Q: What does HSE06 give for PbCO3 [R3m, rhombohedral]?
A: The calculated E_g (direct) is 4.95 eV and the calculated E_g (with SOC) is 4.55 eV.
Experiment gives PbCO3 (Pnma) a band gap of 4.4 eV.